Compound  System  Functional  Mean bond length of Cu (inside a domain) [Å]  Mean bond length of Cu (at the wall) [Å]  Mean bond length of Cu (at the moving wall's transition state) [Å]
the 180° domain wall on (31-40) in wurtzite CuBr  an IDB* with a kink every 3½ cells, whose step moves those kinks, at +3% biaxial strain across the polar axis  r²SCAN+rVV10  2.458  2.470  2.466